Computed values

## Ir [Fm-3m], free-standing 1.36 nm thick (110) film, 10 atomic layers, 300 K, current along [001]
RPBE on rescaled r2SCAN geometries results
remark: not checked against measurements
ballistic conductance per width: 20.3 G₀/nm
ballistic conductance per cross-sectional area: 1.14 ×10¹⁵ S/m²
ratio to the bulk's ballistic conductance per area: 0.568
ratio to the bulk's conductivity (at the same constant relaxation time): 0.283

## NiSi [Pnma], free-standing 1.84 nm thick (010) film, 11 atomic planes, ordered array of 3.5 O adatoms per nm² on the upper surface, at 300 K, current flow in the [100] direction
r2SCAN results
remark: not checked against measurements
ballistic conductance per width (Fermi level shifted by -0.2 eV): 10.5 G₀/nm
ballistic conductance per width (Fermi level shifted by -0.1 eV): 11.0 G₀/nm
ballistic conductance per width (Fermi level shifted by +0.1 eV): 12.5 G₀/nm
ballistic conductance per width (Fermi level shifted by +0.2 eV): 12.9 G₀/nm

## TiN [Fm-3m], free-standing 1.48 nm thick (100) film, 7 ML, T = 300 K, I ∥ [001]
PBEsol on rescaled r2SCAN geometries results
remark: not checked against measurements
ballistic conductance per width (Fermi level shifted by -0.2 eV): 20.0 G₀/nm
ballistic conductance per width (Fermi level shifted by -0.1 eV): 21.1 G₀/nm
ballistic conductance per width (Fermi level shifted by +0.1 eV): 23.5 G₀/nm
ballistic conductance per width (Fermi level shifted by +0.2 eV): 25.1 G₀/nm

## CoSi2 [Fm-3m], free-standing 3.07 nm thick (111) film, 30-atomic-layer slab, both surfaces Si-terminated, unrelaxed spacing of 0.77 Å to the subsurface Co layer, ordered N adlayer (8.2 atoms/nm²) on the top surface, T = 300 K, transport along [1-21]
RPBE on rescaled r2SCAN geometries results
remark: not checked against measurements
ballistic conductance per width (Fermi level shifted by -0.2 eV): 29.9 G₀/nm
ballistic conductance per width (Fermi level shifted by -0.1 eV): 28.8 G₀/nm
ballistic conductance per width (Fermi level shifted by +0.1 eV): 25.8 G₀/nm
ballistic conductance per width (Fermi level shifted by +0.2 eV): 24.0 G₀/nm

## AlRu [Pm-3m], free-standing 1.05 nm thick (110) film, 5 atomic planes, ordered array of 7.9 N adatoms per nm² on the upper surface, at 300 K, current flow in the [001] direction
PBEsol on rescaled r2SCAN geometries results
remark: not checked against measurements; functionals differ widely on its moments
ballistic conductance per width: 12.3 G₀/nm
ballistic conductance per cross-sectional area: 0.904 ×10¹⁵ S/m²
ratio to the bulk's ballistic conductance per area: 0.706
ratio to the bulk's conductivity (at the same constant relaxation time): 0.421
ratio to the clean film's ballistic conductance (along the same crystal direction): 0.772

## RuSi [Pm-3m], free-standing 1.9 nm thick (100) film, 13 atomic layers, both faces Si-terminated, 300 K, current along [011]
RPBE on rescaled r2SCAN geometries results
remark: not checked against measurements
ballistic conductance per width: 15.5 G₀/nm
ballistic conductance per cross-sectional area: 0.626 ×10¹⁵ S/m²
ratio to the bulk's ballistic conductance per area: 1.42
ratio to the bulk's conductivity (at the same constant relaxation time): 0.802

## MoSi2 [I4/mmm], free-standing 1.81 nm thick (110) film, 8 atomic planes, ordered array of 5.6 F adatoms per nm² on the upper surface, at 300 K, current flow in the [1-10] direction
r2SCAN results
remark: not checked against measurements
ballistic conductance per width: 5.27 G₀/nm
ballistic conductance per cross-sectional area: 0.225 ×10¹⁵ S/m²
ratio to the bulk's ballistic conductance per area: 2.00
ratio to the bulk's conductivity (at the same constant relaxation time): 1.28
ratio to the clean film's ballistic conductance (along the same crystal direction): 0.852

## Rh [Fm-3m], free-standing 0.66 nm thick (111) film, 3 atomic planes, ordered array of 8 N adatoms per nm² on the upper surface, at 300 K, current flow in the [10-1] direction
PBEsol on rescaled r2SCAN geometries results
remark: not checked against measurements; functionals differ widely on its moments
ballistic conductance per width: 11.8 G₀/nm
ballistic conductance per cross-sectional area: 1.40 ×10¹⁵ S/m²
ratio to the bulk's ballistic conductance per area: 0.600
ratio to the bulk's conductivity (at the same constant relaxation time): 0.327
ratio to the clean film's ballistic conductance (along the same crystal direction): 0.660

## Cu [Fm-3m], free-standing 0.72 nm thick (100) film, 4 atomic planes, ordered array of 7.8 F adatoms per nm² on the upper surface, at 300 K, current flow in the [011] direction
r2SCAN results
remark: not checked against measurements
ballistic conductance per width (Fermi level shifted by -0.2 eV): 7.36 G₀/nm
ballistic conductance per width (Fermi level shifted by -0.1 eV): 6.86 G₀/nm
ballistic conductance per width (Fermi level shifted by +0.1 eV): 5.23 G₀/nm
ballistic conductance per width (Fermi level shifted by +0.2 eV): 4.72 G₀/nm

## Ru [P6_3/mmc], free-standing 1.49 nm thick (0001) film, 7 ML, T = 300 K, I ∥ [1-100]
PBEsol on rescaled r2SCAN geometries results
remark: not checked against measurements
ballistic conductance per width: 30.5 G₀/nm
ballistic conductance per cross-sectional area: 1.59 ×10¹⁵ S/m²
ratio to the bulk's ballistic conductance per area: 1.13
ratio to the bulk's conductivity (at the same constant relaxation time): 0.918

## Mo [Im-3m], free-standing 1.34 nm thick (110) film, 6 atomic layers, 300 K, current along [1-1-1]
PBEsol + non-self-consistent spin-orbit coupling on rescaled r2SCAN geometries results
remark: not checked against measurements
ballistic conductance per width (Fermi level shifted by -0.2 eV): 22.9 G₀/nm
ballistic conductance per width (Fermi level shifted by -0.1 eV): 23.5 G₀/nm
ballistic conductance per width (Fermi level shifted by +0.1 eV): 25.8 G₀/nm
ballistic conductance per width (Fermi level shifted by +0.2 eV): 27.6 G₀/nm

## MoP [P-6m2], free-standing 0.84 nm thick (10-10) film, [0001] transport at 300 K, asymmetrically terminated film of 6 atomic planes, P-terminated top side decorated with ordered Cl adatoms at an areal density of 9.7 nm⁻²
RPBE on rescaled r2SCAN geometries results
remark: not checked against measurements; the adsorbed atoms are so close that they probably repel and overlap
ballistic conductance per width: 7.76 G₀/nm
ballistic conductance per cross-sectional area: 0.711 ×10¹⁵ S/m²
ratio to the bulk's ballistic conductance per area: 0.965
ratio to the bulk's conductivity (at the same constant relaxation time): 0.520
ratio to the clean film's ballistic conductance (along the same crystal direction): 0.940